We ran r²SCAN+rVV10 on the reaction SiH2Cl* → SiHCl* + H* (decomposition of an adsorbed fragment; the group's H moves to a surface Ge atom that is bonded to its site, and its Si atom bonds to a surface Ge atom that is bonded to its site) at neighbouring atoms of two dimers in one row (Ge-SiH2Cl and Ge-Cl) on Ge(001)-(2×1), bare except at the reaction site (2.56 nm² supercell) and found that its TS distance between the H and Ge atoms that become bonded is 1.60 Å, its TS distance between the Si and Ge atoms that become bonded is 2.55 Å, its TS bond length of the Si–H bond that is cleaved is 2.20 Å and its lower bound on the size of the imaginary frequency along the reaction coordinate at the TS is 220 cm⁻¹.